Simulation summary

a free-standing (-101) film of 6 cation layers cut from monoclinic (P21/c) ZrO2, bare by r2SCAN+rVV10 (remark: not checked against measurements; the k-mesh can miss a band edge) -> mean electron affinity χ of the two faces, referenced to the bulk conduction band minimum 2.63 eV